Calculated properties

Crystal; Space group; Case; Theory; Result
LaHfIr₂; P4/mmm; -; PBEsol; "direction-averaged ρλ 9.757 10⁻¹⁶ Ω m²; ρ0λ within the basal plane 10.17 10⁻¹⁶ Ω m²; ρ0 × λ (∥ c) 9.023 10⁻¹⁶ Ω m²; polycrystalline Poisson's ratio ν (Hill average) 0.369; polycrystalline longitudinal sound velocity 3.754 km s⁻¹; vt (polycrystal) 1.708 km s⁻¹"
NiCu₂In; P4/mmm; same cell size and shape as NiCu₂Al; r2SCAN; "direction-averaged ρλ 7.221 10⁻¹⁶ Ω m²; ρ0λ within the basal plane 6.962 10⁻¹⁶ Ω m²; ρ0 × λ (∥ c) 7.803 10⁻¹⁶ Ω m²"
MgAgZn2; I-4m2; -; r2SCAN; "direction-averaged ρλ 11.30 10⁻¹⁶ Ω m²; ρ0λ within the basal plane 11.10 10⁻¹⁶ Ω m²; ρ0 × λ (∥ c) 11.73 10⁻¹⁶ Ω m²; polycrystalline Poisson's ratio ν (Hill average) 0.388; polycrystalline longitudinal sound velocity 3.894 km s⁻¹; vt (polycrystal) 1.665 km s⁻¹"
MgYPd₂; P4/mmm; -; PBEsol; "direction-averaged ρλ 12.24 10⁻¹⁶ Ω m²; ρ0λ within the basal plane 13.79 10⁻¹⁶ Ω m²; ρ0 × λ (∥ c) 10.00 10⁻¹⁶ Ω m²; polycrystalline Poisson's ratio ν (Hill average) 0.346; polycrystalline longitudinal sound velocity 4.431 km s⁻¹; vt (polycrystal) 2.150 km s⁻¹"
NbCuIn2; P4/mmm; -; PBEsol; "direction-averaged ρλ 19.79 10⁻¹⁶ Ω m²; ρ0λ within the basal plane 20.02 10⁻¹⁶ Ω m²; ρ0 × λ (∥ c) 19.36 10⁻¹⁶ Ω m²; polycrystalline Poisson's ratio ν (Hill average) 0.277; polycrystalline longitudinal sound velocity 4.874 km s⁻¹; vt (polycrystal) 2.709 km s⁻¹"
LaTi₂Ga₂; I4/mmm; -; r2SCAN; "direction-averaged ρλ 14.44 10⁻¹⁶ Ω m²; ρ0λ within the basal plane 18.45 10⁻¹⁶ Ω m²; ρ0 × λ (∥ c) 10.07 10⁻¹⁶ Ω m²"
HfTa₂Mo; P4/mmm; -; PBEsol; "direction-averaged ρλ 5.975 10⁻¹⁶ Ω m²; ρ0λ within the basal plane 4.984 10⁻¹⁶ Ω m²; ρ0 × λ (∥ c) 9.925 10⁻¹⁶ Ω m²; polycrystalline Poisson's ratio ν (Hill average) 0.394; polycrystalline longitudinal sound velocity 3.973 km s⁻¹; vt (polycrystal) 1.663 km s⁻¹"
WPdSi₂; P4/mmm; -; PBEsol; "direction-averaged ρλ 11.45 10⁻¹⁶ Ω m²; ρ0λ within the basal plane 9.440 10⁻¹⁶ Ω m²; ρ0 × λ (∥ c) 19.91 10⁻¹⁶ Ω m²; polycrystalline Poisson's ratio ν (Hill average) 0.412; polycrystalline longitudinal sound velocity 4.980 km s⁻¹; vt (polycrystal) 1.925 km s⁻¹"
Sc₂InO; R3̄m; -; PBEsol; "direction-averaged ρλ 19.54 10⁻¹⁶ Ω m²; ρ0λ within the basal plane 14.41 10⁻¹⁶ Ω m²; ρ0 × λ (∥ c) 67.62 10⁻¹⁶ Ω m²; polycrystalline Poisson's ratio ν (Hill average) 0.227; polycrystalline longitudinal sound velocity 6.057 km s⁻¹; vt (polycrystal) 3.600 km s⁻¹"
MgPtIn; I4mm; -; PBEsol; "direction-averaged ρλ 12.75 10⁻¹⁶ Ω m²; ρ0λ within the basal plane 12.04 10⁻¹⁶ Ω m²; ρ0 × λ (∥ c) 14.45 10⁻¹⁶ Ω m²; polycrystalline Poisson's ratio ν (Hill average) 0.355"
ordered W₀.₅Mo₀.₅Ru; I4/mmm; -; PBEsol; "direction-averaged ρλ 4.477 10⁻¹⁶ Ω m²; ρ0λ within the basal plane 4.169 10⁻¹⁶ Ω m²; ρ0 × λ (∥ c) 5.253 10⁻¹⁶ Ω m²; polycrystalline Poisson's ratio ν (Hill average) 0.312; polycrystalline longitudinal sound velocity 5.997 km s⁻¹; vt (polycrystal) 3.136 km s⁻¹"
Hf2CCd; R3m; -; PBEsol; "direction-averaged ρλ 15.60 10⁻¹⁶ Ω m²; ρ0λ within the basal plane 12.56 10⁻¹⁶ Ω m²; ρ0 × λ (∥ c) 30.23 10⁻¹⁶ Ω m²; polycrystalline Poisson's ratio ν (Hill average) 0.357; polycrystalline longitudinal sound velocity 3.896 km s⁻¹; vt (polycrystal) 1.836 km s⁻¹"